MACE-MPA-0 (machine-learned potential) gives BaZnPt2O6 (Amm2) a volume of 12.7 Å³/atom. DFT (PBEsol) gives monoclinic Cu2SiS3 (Cc) (+1.2% uniaxial strain along [001]) (remark: doubtful) a static permittivity of 11.3. DFT (LDA) predicts that AlCu₂GaS₄ (I-42m) has a volume of 17.9 Å³/atom. HISS gives CuPt₃ (P4/mmm) a theoretical band gap of 0.00 eV.